Relaxed structures from a DFT study of these cases:
- W on Zn's site with added H near the interface of amorphous HfO2 on amorphous InGaZn4O7
- W on Zn's site near the interface of amorphous HfO2 on amorphous InGaZn4O7

They can include metastable forms and reference structures, such as a clean host or a free molecule. Learned potentials proposed many of the starting structures, and made any amorphous part.

A periodic cell (Ga11Hf40In11O157WZn43, charge +4), relaxed in r2SCAN:
263
Lattice="11 0 0 0 11 0 0 0 26.5684" pbc="T T T"
O 4.383 8.52 0.176
O 10.952 7.055 0.524
O 2.968 6.385 0.655
O 9.731 9.444 0.83
In 1.456 2.453 0.877
O 6.742 8.924 0.993
Zn 7.347 7.08 1.14
Zn 0.172 10.726 1.084
O 6.19 5.52 1.308
O 1.888 9.907 1.442
Zn 5.897 1.764 1.493
O 1.279 4.417 1.507
Zn 2.874 8.295 1.498
In 8.005 10.457 1.592
O 5.164 10.949 1.553
O 10.854 1.511 2.027
Zn 4.444 5.959 2.006
Zn 3.314 0.007 2.201
O 7.814 1.41 2.244
Zn 10.188 7.875 2.178
O 2.62 1.811 2.5
O 5.378 3.244 2.579
Zn 5.544 9.103 2.621
O 8.898 4.097 2.688
Zn 6.928 4.343 2.708
Ga 9.296 2.332 2.769
O 8.441 7.237 2.791
O 4.238 7.752 2.902
Zn 1.469 5.147 3.247
O 3.447 5.389 3.639
O 0.123 6.502 3.645
O 7.061 9.958 3.615
Zn 0.978 1.821 3.742
In 3.724 3.188 3.754
O 10.27 9.163 3.898
O 4.01 10.539 4.045
In 9.056 5.69 4.131
Zn 5.797 0.237 4.418
O 9.956 1.866 4.511
O 1.715 3.5 4.466
Zn 8.233 8.673 4.457
O 7.09 4.888 4.625
Ga 3.612 7.014 4.64
O 2.2 8.341 4.594
Zn 10.16 10.928 4.702
Ga 0.412 7.948 4.77
O 5.04 2.059 5.047
O 1.277 0.287 5.128
Ga 2.74 10.015 5.205
Zn 6.359 3.381 5.481
O 8.287 7.191 5.689
O 5.051 7.392 5.734
Zn 1.072 4.674 5.939
O 10.073 4.964 5.881
Zn 9.58 3.069 6.095
Zn 6.534 6.158 6.08
O 8.925 10.41 6.106
O 2.4 6.086 6.294
O 6.019 10.864 6.435
O 0.116 7.942 6.586
Ga 1.192 1.343 6.677
O 7.775 2.445 6.737
Zn 5.373 9.001 6.73
Zn 4.669 1.331 6.786
Ga 7.724 0.53 6.913
O 5.376 4.53 6.918
O 3.277 9.484 6.935
O 0.458 2.983 6.955
In 9.494 6.57 7.33
Zn 10.215 9.571 7.346
O 2.866 1.143 7.441
Zn 3.717 5.292 7.51
Zn 1.999 7.683 7.561
O 0.185 0.243 7.78
O 7.668 5.523 8.017
In 6.641 3.649 8.408
O 6.353 8.358 8.37
O 5.225 2.069 8.533
Ga 2.644 10.474 8.504
O 7.79 0.316 8.733
Zn 0.615 3.897 8.732
O 9.428 8.409 8.748
O 10.703 5.614 8.793
O 3.503 6.912 8.88
O 2.583 4.172 8.951
O 1.515 9.055 8.957
Zn 3.316 2.386 9.236
Zn 4.624 8.389 9.414
Zn 5.803 0.54 9.5
Ga 0.256 0.919 9.502
In 6.71 6.461 9.591
O 4.229 10.282 9.613
In 7.735 9.38 9.73
O 10.61 2.585 9.787
O 2.069 0.809 9.881
O 5.305 4.958 10.132
In 10.917 8.935 10.321
Zn 8.278 1.4 10.436
O 7.345 3.159 10.449
In 3.258 5.567 10.478
Ga 10.251 5.944 10.51
O 10.19 10.902 10.56
O 8.383 6.139 10.935
O 6.036 7.989 10.875
O 6.885 0.018 11.021
O 4.027 2.181 11.14
O 0.513 7.127 11.214
Zn 5.552 3.402 11.385
O 8.909 8.879 11.438
In 3.441 0.044 11.511
Zn 10.662 2.622 11.723
Zn 8.365 4.285 11.706
O 10.349 4.557 11.745
O 1.788 9.855 12.049
O 2.215 4.715 12.138
O 3.686 6.957 12.301
Zn 2.02 7.992 12.283
Zn 9.263 10.61 12.343
O 9.012 1.67 12.355
Zn 2.636 2.764 12.387
Zn 8.205 7.451 12.456
Ga 5.202 8.011 12.519
O 4.827 9.797 12.778
Zn 6.381 10.999 12.862
O 0.935 1.938 12.961
Zn 0.513 5.43 13.061
O 5.074 4.09 13.229
O 3.515 0.919 13.522
Zn 3.462 5.21 13.614
O 6.558 7.248 13.604
O 10.569 9.531 13.624
O 6.435 1.779 13.731
O 8.157 4.215 13.696
O 9.728 6.814 13.695
Zn 1.308 10.931 13.66
O 7.937 10.263 13.836
Ga 8.219 2.341 13.926
Zn 6.435 5.136 14.007
O 1.25 7.276 14.007
O 2.818 3.242 14.471
Zn 3.971 10.298 14.64
Hf 4.686 2.282 14.661
O 10.835 4.44 14.736
W 10.633 8.106 14.702
Hf 0.928 2.7 14.926
O 4.509 8.368 15.066
O 2.077 9.595 15.11
O 9.382 1.632 15.235
O 0.97 0.814 15.491
O 3.167 5.77 15.454
Hf 9.184 5.328 15.562
Hf 8.541 10.662 15.594
O 7.063 5.86 15.74
Hf 2.657 7.7 15.746
Hf 6.3 7.791 15.726
O 9.121 7.487 15.866
O 4.677 0.663 15.988
O 5.021 3.702 16.123
O 10.239 9.579 16.135
O 0.642 7.575 16.31
O 7.296 1.088 16.377
O 8.193 3.818 16.429
O 6.95 9.554 16.441
O 1.593 3.308 16.785
Hf 1.203 10.394 16.949
Hf 3.248 4.481 17.057
O 5.281 6.922 17.223
Hf 5.882 0.217 17.548
Hf 8.733 2.119 17.465
Hf 6.503 4.735 17.501
O 9.851 5.704 17.513
O 2.712 8.797 17.475
Hf 10.218 7.687 17.792
O 10.321 0.759 17.864
O 2.1 0.726 18.023
O 2.798 6.136 18.157
Hf 0.955 2.258 18.503
O 10.143 3.24 18.483
O 4.791 4.324 18.51
Hf 4.081 7.768 18.619
O 7.485 3.265 18.714
O 8.663 8.644 18.684
O 0.193 9.438 18.653
O 4.952 9.759 18.682
O 7.745 0.574 18.771
O 7.507 5.952 18.785
O 5.164 1.476 19.059
O 2.322 3.736 19.143
Hf 9.107 4.8 19.407
O 0.462 7.025 19.378
Hf 9.462 10.539 19.539
O 5.615 7.427 19.916
Hf 4.196 3.188 20.107
Hf 1.774 5.555 20.106
Hf 7.653 7.724 20.249
Hf 4.424 10.876 20.348
O 2.922 7.498 20.433
Hf 1.116 8.75 20.39
O 2.49 10.234 20.397
O 0.844 1.883 20.472
Hf 7.279 1.967 20.551
O 10.926 4.653 20.631
O 9.177 1.206 20.723
O 8.977 6.402 20.872
O 8.579 3.667 20.986
O 3.482 1.525 21.144
O 5.874 3.407 21.108
O 8.591 9.427 21.059
O 10.985 10.342 21.053
O 6.248 0.32 21.226
O 3.506 4.879 21.161
Hf 10.329 2.71 21.564
Hf 4.768 7.4 21.769
Hf 1.722 0.579 21.869
O 4.627 9.472 21.857
O 10.998 7.967 22.044
O 1.397 5.916 22.25
O 6.75 8.108 22.166
Hf 10.149 5.892 22.528
O 5.835 5.891 22.595
O 7.47 2.223 22.728
Hf 9.861 9.772 22.797
O 10.933 1.143 22.88
O 1.715 3.194 22.892
O 1.8 9.649 22.943
Hf 6.356 10.113 22.874
Hf 6.566 4.029 23.017
Hf 2.931 4.637 23.143
O 10.328 3.922 23.2
O 3.536 7.165 23.337
O 8.277 5.434 23.465
Hf 1.524 7.657 23.499
O 8.223 10.749 23.484
O 4.62 3.485 23.653
O 8.908 8.134 23.701
O 2.396 0.95 23.804
Hf 7.125 7.068 24.089
O 5.662 0.505 24.221
Hf 0.578 2.392 24.505
O 10.94 6.639 24.453
O 5.937 8.794 24.529
O 10.85 9.57 24.632
Hf 7.759 1.415 24.671
O 2.418 5.628 24.849
Hf 4.071 1.879 24.911
Zn 9.184 4.055 24.932
O 9.574 1.977 24.999
O 7.259 3.512 24.982
Hf 1.894 10.377 25.031
O 5.615 6.025 25.205
O 2.186 8.357 25.285
Hf 3.926 7.078 25.491
O 2.413 2.877 25.608
Hf 9.87 8.062 25.646
O 3.669 0.008 25.817
O 10.994 4.005 25.762
O 8.161 7.061 25.903
O 0.829 0.817 26.037
Hf 5.523 10.097 26.178
O 7.299 0.237 26.267
Zn 5.969 4.361 26.286
O 5.204 2.541 26.373
Hf 1.104 5.563 26.444

A periodic cell (Ga11Hf40In11O157WZn43, charge +3, net moment 1 μB), relaxed in r2SCAN:
263
Lattice="11 0 0 0 11 0 0 0 26.5684" pbc="T T T"
O 4.39 8.518 0.195
O 10.982 7.063 0.531
O 2.991 6.389 0.642
O 9.736 9.444 0.825
In 1.45 2.466 0.888
O 6.74 8.917 0.999
Zn 7.347 7.074 1.128
Zn 0.177 10.727 1.071
O 6.187 5.518 1.307
Zn 5.896 1.75 1.507
O 1.323 4.434 1.509
Zn 2.865 8.285 1.495
O 1.872 9.889 1.468
In 8.007 10.438 1.608
O 5.155 10.939 1.573
O 10.847 1.511 2.02
Zn 4.441 5.954 2.008
Zn 10.189 7.873 2.174
Zn 3.301 10.993 2.204
O 7.807 1.394 2.26
O 2.607 1.797 2.503
O 5.373 3.236 2.586
Zn 5.534 9.078 2.613
O 8.892 4.09 2.664
Zn 6.921 4.336 2.699
Ga 9.289 2.325 2.762
O 8.44 7.231 2.772
O 4.221 7.741 2.908
Zn 1.459 5.149 3.253
O 3.442 5.375 3.632
O 0.109 6.495 3.641
O 7.043 9.943 3.61
Zn 0.965 1.804 3.749
In 3.706 3.181 3.747
O 10.255 9.154 3.888
In 9.04 5.683 4.111
O 3.977 10.526 4.052
Zn 5.769 0.219 4.397
O 1.695 3.492 4.45
O 9.941 1.853 4.501
Zn 8.22 8.678 4.464
O 7.084 4.865 4.617
Ga 3.586 6.994 4.645
O 2.177 8.328 4.594
Zn 10.136 10.917 4.692
Ga 0.39 7.939 4.768
O 5.006 2.03 5.027
O 1.237 0.263 5.134
Ga 2.711 9.999 5.211
Zn 6.331 3.35 5.442
O 8.274 7.18 5.658
O 5.037 7.364 5.719
Zn 1.042 4.651 5.925
O 10.046 4.942 5.856
Zn 9.541 3.051 6.085
Zn 6.515 6.129 6.081
O 8.879 10.38 6.072
O 2.368 6.072 6.257
O 5.985 10.839 6.407
O 0.08 7.933 6.582
Ga 1.13 1.304 6.694
O 7.741 2.41 6.703
Zn 5.36 8.978 6.702
Zn 4.613 1.289 6.756
Ga 7.683 0.499 6.905
O 0.42 2.96 6.928
O 5.317 4.488 6.863
O 3.255 9.459 6.935
In 9.455 6.543 7.3
Zn 10.146 9.547 7.334
O 2.81 1.104 7.432
Zn 3.675 5.265 7.49
Zn 1.968 7.664 7.545
O 0.095 0.222 7.789
O 7.606 5.516 7.934
O 6.336 8.333 8.322
In 6.572 3.623 8.353
O 5.171 2.022 8.482
Ga 2.633 10.447 8.515
O 7.774 0.269 8.718
Zn 0.6 3.887 8.705
O 10.682 5.611 8.744
O 9.369 8.388 8.749
O 3.46 6.898 8.826
O 2.559 4.162 8.911
O 1.478 9.038 8.941
Zn 3.277 2.37 9.217
Zn 4.591 8.371 9.352
Zn 5.768 0.555 9.522
Ga 0.227 0.87 9.519
In 6.677 6.433 9.554
O 4.203 10.26 9.625
O 10.641 2.558 9.753
In 7.663 9.344 9.761
O 2.036 0.764 9.879
O 5.259 4.953 10.072
O 7.248 3.105 10.316
In 10.866 8.888 10.271
Zn 8.278 1.374 10.398
In 3.239 5.576 10.456
Ga 10.177 5.923 10.455
O 10.164 10.857 10.609
O 5.985 8 10.803
O 8.323 6.04 10.868
O 6.887 0.012 11.009
O 4.006 2.153 11.081
O 0.431 7.11 11.207
Zn 5.518 3.397 11.341
In 3.398 0.043 11.537
O 8.847 8.802 11.483
Zn 8.413 4.075 11.608
Zn 10.814 2.66 11.688
O 10.377 4.551 11.653
O 9.011 2.022 12.14
O 2.24 4.686 12.085
O 1.711 9.877 12.079
O 3.576 7.03 12.2
Zn 1.897 8.012 12.32
Zn 2.682 2.742 12.431
Zn 8.149 7.3 12.447
Ga 5.108 8.04 12.438
Zn 9.349 10.473 12.361
Zn 6.381 0.12 12.836
O 4.885 9.851 12.753
Zn 0.561 5.502 12.912
O 0.963 1.889 12.987
O 4.971 4.109 13.15
O 6.407 7.147 13.426
O 3.6 0.995 13.493
O 8.023 4.135 13.57
O 6.396 1.889 13.664
Zn 3.355 5.184 13.668
O 9.518 6.479 13.672
Zn 1.193 10.883 13.698
O 8.24 0.096 13.794
Ga 8.268 2.122 13.853
Zn 6.354 5.141 13.89
O 10.444 9.474 13.913
O 1.154 7.257 14.034
O 2.805 3.27 14.481
Hf 4.694 2.38 14.642
O 0.094 4.526 14.552
W 10.352 7.849 14.706
Zn 4.088 10.395 14.654
Hf 0.848 2.705 14.937
O 4.503 8.348 14.938
O 8.304 8.379 14.956
Hf 9.165 4.836 15.126
O 2.245 9.828 15.077
O 9.572 2.571 15.229
O 0.622 0.77 15.474
O 3.12 5.86 15.494
Hf 6.349 7.764 15.527
O 7.083 5.869 15.58
Hf 2.609 7.832 15.579
Hf 8.417 10.278 15.629
O 4.793 0.792 15.991
O 5.032 3.834 16.081
O 7.563 1.03 16.343
O 9.797 6.521 16.262
O 0.641 8.166 16.278
O 6.67 9.588 16.471
O 8.084 3.972 16.612
O 1.638 3.301 16.773
O 9.943 9.858 16.767
Hf 1.11 10.383 16.85
Hf 3.277 4.513 17.034
O 5.43 6.886 17.207
Hf 6.53 4.982 17.446
O 2.83 8.734 17.387
Hf 5.958 0.259 17.543
Hf 8.752 2.241 17.488
Hf 10.273 7.84 17.797
O 2.03 0.729 17.936
O 10.331 1.044 18.141
O 2.864 6.108 18.248
O 10.234 3.596 18.317
Hf 0.968 2.296 18.498
O 4.875 4.346 18.491
Hf 4.15 7.753 18.534
O 7.839 6.06 18.666
O 8.705 8.68 18.744
O 0.291 9.489 18.733
O 4.981 9.811 18.686
O 7.744 0.601 18.806
O 7.609 3.284 18.88
O 5.196 1.513 19.088
O 2.369 3.753 19.173
O 0.4 6.984 19.287
Hf 9.502 10.605 19.506
Hf 9.089 4.731 19.582
O 5.694 7.397 19.891
Hf 4.26 3.211 20.071
Hf 1.818 5.559 20.103
Hf 7.715 7.756 20.28
Hf 4.448 10.89 20.339
O 2.941 7.53 20.403
Hf 1.162 8.774 20.413
O 2.506 10.269 20.41
O 0.857 1.929 20.497
Hf 7.295 1.952 20.6
O 10.933 4.642 20.706
O 9.2 1.245 20.773
O 8.947 6.395 20.991
O 3.503 1.555 21.133
O 5.901 3.415 21.142
O 8.614 9.468 21.079
O 0.013 10.364 21.086
O 6.253 0.31 21.249
O 8.575 3.693 21.182
O 3.556 4.929 21.161
Hf 10.378 2.707 21.652
Hf 4.799 7.376 21.73
O 4.647 9.448 21.833
Hf 1.755 0.614 21.86
O 0.035 7.961 22.04
O 6.766 8.118 22.188
O 1.434 5.923 22.256
O 5.888 5.887 22.596
Hf 10.167 5.902 22.598
O 7.439 2.169 22.784
Hf 9.87 9.759 22.785
O 10.971 1.151 22.923
O 1.743 3.199 22.905
O 1.839 9.647 22.939
Hf 6.346 10.105 22.889
Hf 6.617 4.019 23.04
Hf 2.972 4.642 23.134
O 10.377 3.93 23.285
O 3.582 7.163 23.323
Hf 1.572 7.66 23.49
O 8.227 10.698 23.531
O 8.302 5.405 23.555
O 4.65 3.49 23.675
O 8.968 8.065 23.672
O 2.435 0.953 23.804
Hf 7.143 7.063 24.082
O 5.661 0.481 24.258
Hf 0.607 2.407 24.535
O 0 6.635 24.485
O 5.926 8.774 24.551
O 10.87 9.565 24.631
Hf 7.78 1.391 24.701
O 2.464 5.627 24.845
Hf 4.086 1.88 24.92
O 9.594 1.964 25.025
O 7.274 3.481 25.023
Zn 9.197 4.035 24.994
Hf 1.907 10.38 25.014
O 5.644 6.015 25.208
O 2.225 8.363 25.276
Hf 3.967 7.089 25.481
O 2.43 2.878 25.625
Hf 9.9 8.06 25.649
O 3.666 0.008 25.839
O 0.013 3.992 25.824
O 8.177 7.094 25.906
O 0.849 0.814 26.04
Hf 5.52 10.098 26.19
O 7.295 0.233 26.299
Zn 5.972 4.348 26.291
O 5.203 2.533 26.396
Hf 1.14 5.575 26.438

A periodic cell (Ga11Hf40In11O157WZn43, charge +3, net moment 1 μB), relaxed in r2SCAN:
263
Lattice="11 0 0 0 11 0 0 0 26.5684" pbc="T T T"
O 4.394 8.536 0.18
O 10.96 7.061 0.538
O 2.982 6.394 0.643
O 9.73 9.444 0.836
In 1.457 2.457 0.884
O 6.755 8.919 0.975
Zn 7.354 7.068 1.135
Zn 0.17 10.73 1.071
O 6.188 5.513 1.306
O 1.891 9.915 1.418
Zn 5.9 1.763 1.484
O 1.288 4.426 1.504
Zn 2.875 8.301 1.49
O 5.171 10.946 1.549
In 8.002 10.457 1.592
O 10.85 1.513 2.029
Zn 4.439 5.954 2.001
Zn 3.318 0.005 2.193
O 7.81 1.407 2.249
Zn 10.178 7.872 2.189
O 2.614 1.805 2.506
O 5.362 3.236 2.571
Zn 5.55 9.085 2.599
O 8.887 4.09 2.698
Zn 6.914 4.333 2.713
Ga 9.292 2.326 2.78
O 8.431 7.23 2.794
O 4.231 7.749 2.897
Zn 1.453 5.14 3.253
O 3.437 5.383 3.631
O 7.049 9.948 3.611
O 0.107 6.491 3.656
Zn 0.971 1.808 3.751
In 3.715 3.185 3.76
O 10.26 9.153 3.909
O 3.984 10.536 4.042
In 9.035 5.686 4.142
Zn 5.773 0.223 4.413
O 9.946 1.852 4.52
O 1.701 3.494 4.465
Zn 8.222 8.684 4.493
O 7.071 4.872 4.63
Ga 3.594 7.006 4.638
O 2.182 8.334 4.586
Zn 10.148 10.915 4.727
Ga 0.397 7.934 4.783
O 1.259 0.278 5.138
O 5.018 2.053 5.054
Ga 2.723 10.004 5.209
Zn 6.352 3.362 5.501
O 8.271 7.178 5.698
O 5.038 7.377 5.722
Zn 1.05 4.663 5.945
O 10.05 4.95 5.887
Zn 9.558 3.055 6.113
Zn 6.516 6.143 6.094
O 8.892 10.367 6.104
O 2.378 6.077 6.28
O 5.986 10.852 6.418
O 0.094 7.928 6.597
Ga 1.163 1.333 6.691
O 7.756 2.416 6.742
Zn 5.361 8.984 6.725
Zn 4.641 1.32 6.795
Ga 7.694 0.497 6.919
O 5.36 4.513 6.919
O 3.254 9.467 6.936
O 0.443 2.981 6.962
In 9.474 6.556 7.35
Zn 10.19 9.552 7.385
O 2.834 1.119 7.455
Zn 3.696 5.28 7.498
Zn 1.968 7.673 7.578
O 0.098 0.27 7.77
O 7.655 5.495 8.023
O 6.347 8.341 8.339
In 6.599 3.634 8.437
O 5.188 2.046 8.547
Ga 2.618 10.454 8.513
O 7.728 0.276 8.731
Zn 0.603 3.885 8.753
O 10.672 5.587 8.805
O 9.399 8.392 8.779
O 2.576 4.15 8.932
O 3.473 6.905 8.853
O 1.439 9.075 8.938
Zn 3.282 2.359 9.266
Zn 4.622 8.373 9.377
Zn 5.76 0.509 9.518
Ga 0.192 0.908 9.505
In 6.735 6.442 9.609
O 4.175 10.256 9.631
O 10.6 2.589 9.82
In 7.714 9.358 9.772
O 2.007 0.781 9.892
O 5.311 4.925 10.099
In 10.888 8.967 10.384
Zn 8.281 1.355 10.462
O 7.335 3.119 10.464
In 3.252 5.553 10.458
Ga 10.244 5.927 10.533
O 10.066 10.925 10.539
O 6.051 8 10.821
O 6.86 0.021 11.03
O 8.38 6.129 10.982
O 3.979 2.136 11.169
O 0.486 7.133 11.185
Zn 5.524 3.365 11.381
In 3.32 0.001 11.547
O 8.912 8.855 11.501
Zn 8.359 4.254 11.713
Zn 10.618 2.594 11.766
O 10.35 4.54 11.776
O 2.192 4.688 12.082
O 1.622 9.819 12.066
O 3.678 6.943 12.194
Zn 1.99 7.952 12.298
O 8.985 1.628 12.438
Zn 2.569 2.752 12.393
Ga 5.187 7.991 12.447
Zn 9.119 10.582 12.434
Zn 8.266 7.427 12.577
O 4.776 9.766 12.669
Zn 6.271 0.101 12.844
O 0.896 1.875 12.989
Zn 0.497 5.449 13.106
O 5.039 4.074 13.198
O 6.484 7.168 13.535
O 3.55 0.824 13.57
Zn 3.397 5.163 13.581
O 8.162 4.224 13.69
Zn 1.071 10.854 13.698
O 6.464 1.844 13.787
O 9.789 6.777 13.84
O 7.63 10.159 13.82
O 1.298 7.144 13.945
Ga 8.277 2.336 14.042
Zn 6.415 5.098 13.969
O 10.209 9.853 13.993
O 2.775 3.205 14.408
Hf 4.652 2.308 14.632
Zn 4.155 10.286 14.606
O 10.845 4.445 14.77
W 10.711 8.168 14.787
Hf 0.82 2.636 14.957
O 4.399 8.406 15.032
O 1.555 9.301 15.08
O 9.672 1.948 15.279
O 3.208 5.725 15.426
O 1.119 0.75 15.537
Hf 9.172 5.31 15.484
O 8.555 8.039 15.539
Hf 8.476 10.119 15.543
Hf 6.309 7.749 15.639
O 7.048 5.825 15.717
Hf 2.578 7.612 15.707
O 4.777 0.709 15.982
O 5.015 3.689 16.112
O 7.577 0.84 16.272
O 0.577 7.219 16.305
O 8.171 3.782 16.351
O 10.35 9.41 16.438
O 6.698 9.502 16.535
O 1.631 3.279 16.767
Hf 3.258 4.478 17.045
Hf 1.218 10.407 17.032
O 5.267 6.923 17.179
Hf 8.853 2.069 17.325
O 9.621 5.862 17.424
O 2.672 8.821 17.395
Hf 5.986 0.209 17.502
Hf 6.52 4.706 17.466
O 10.455 0.779 17.923
Hf 10.322 7.717 17.855
O 2.178 0.752 18.095
O 2.805 6.159 18.13
O 10.19 3.307 18.376
Hf 0.995 2.265 18.509
O 4.803 4.316 18.486
Hf 4.104 7.814 18.547
O 7.546 3.226 18.63
O 4.916 9.826 18.647
O 7.801 0.571 18.74
O 8.688 8.641 18.685
O 7.432 5.893 18.843
O 0.246 9.458 18.785
O 5.256 1.507 19.097
O 2.344 3.763 19.144
Hf 9.089 4.776 19.355
O 0.492 7.037 19.406
Hf 9.49 10.541 19.561
O 5.617 7.499 19.88
Hf 4.226 3.195 20.083
Hf 1.814 5.564 20.094
Hf 7.662 7.718 20.219
Hf 4.446 10.907 20.325
O 2.954 7.518 20.401
O 2.508 10.252 20.428
O 0.848 1.924 20.496
Hf 7.279 1.966 20.472
Hf 1.155 8.763 20.483
O 10.928 4.657 20.625
O 9.175 1.205 20.725
O 9.008 6.403 20.819
O 8.57 3.671 20.945
O 3.489 1.551 21.129
O 5.902 3.419 21.083
O 3.539 4.905 21.144
O 8.618 9.422 21.066
O 0.003 10.368 21.114
O 6.28 0.316 21.211
Hf 10.308 2.707 21.564
Hf 4.77 7.425 21.737
O 4.644 9.493 21.847
Hf 1.734 0.604 21.864
O 10.975 7.964 22.084
O 6.763 8.107 22.148
O 1.418 5.941 22.227
Hf 10.179 5.879 22.457
O 5.819 5.902 22.585
O 7.496 2.239 22.715
Hf 9.861 9.786 22.823
O 10.954 1.182 22.895
O 1.778 3.243 22.949
O 1.809 9.629 22.935
Hf 6.376 10.117 22.857
Hf 6.605 4.044 22.974
Hf 3 4.684 23.134
O 10.345 3.929 23.189
O 3.543 7.182 23.322
O 8.293 5.468 23.399
Hf 1.517 7.647 23.528
O 8.234 10.783 23.48
O 4.659 3.496 23.647
O 2.413 0.951 23.796
O 8.873 8.194 23.752
Hf 7.128 7.07 24.076
O 5.672 0.507 24.207
Hf 0.602 2.419 24.505
O 10.93 6.639 24.462
O 5.931 8.794 24.519
O 10.868 9.566 24.648
Hf 7.765 1.444 24.661
O 2.423 5.66 24.837
Hf 4.086 1.893 24.895
Zn 9.208 4.081 24.918
O 9.582 2 24.998
O 7.288 3.557 24.958
Hf 1.904 10.386 25.029
O 5.619 6.037 25.202
O 2.202 8.37 25.295
Hf 3.943 7.104 25.482
O 2.44 2.874 25.634
Hf 9.862 8.056 25.653
O 3.683 0.019 25.809
O 0.012 4.02 25.76
O 8.171 7.015 25.9
O 0.837 0.827 26.031
Hf 5.536 10.109 26.161
O 7.308 0.247 26.259
O 5.25 2.537 26.345
Zn 5.99 4.371 26.267
Hf 1.116 5.58 26.443
